Simulation summary

Crystal & Symmetry & System & Method & Remark & Result \\
\hline
Ge2SiC & P3m1 & Sb substituting for Ge (next to 1 C), 1 in 18 & DFT (LDA) & - & density of states within about 0.4 eV of the Fermi energy 0.175 states/eV per atom \\
W$_2$NbCN$_2$ & P3m1, no. 156 & $\mathrm{Ta_{Nb}}$ defect, on 1 of 4 sublattice sites & r2SCAN+rVV10 & - & density of states within about 0.4 eV of the Fermi energy 0.279 states/eV per atom \\
Ti4Ta2MoWSi8 & Amm2 & - & DFT-PBE & - & density of states within about 0.4 eV of the Fermi energy 0.496 states/eV per atom \\
CSi$_2$ & P3m1, no. 156 & - & DFT-PBE & - & density of states within about 0.4 eV of the Fermi energy 0.218 states/eV per atom \\
Ti2Cr6CN3 & C2 & - & SCAN & doubtful: the average over energy may be far from the value at the Fermi level itself, and can even change the other way & density of states within about 0.4 eV of the Fermi energy 0.856 states/eV per atom \\
In$_4$CuAg & I422, no. 97 & $\mathrm{V_{Cu}}^{0}$ defect, 24-atom simulation cell & DFT (LDA) & - & density of states within about 0.4 eV of the Fermi energy 0.425 states/eV per atom \\
Ni7Ag & Fm-3m & - & BLYP & - & density of states within about 0.4 eV of the Fermi energy 1.473 states/eV per atom; spin polarization ratio near the Fermi energy -62.33 %; maximum site-projected spin moment 0.583 μ_B \\
ordered Ta$_{0.5}$Nb$_{0.5}$N & P-6m2, no. 187 & $\mathrm{V_{N}}^{0}$ defect (next to 6 Ta), 32-atom simulation cell & DFT-PBEsol & - & density of states within about 0.4 eV of the Fermi energy 0.204 states/eV per atom \\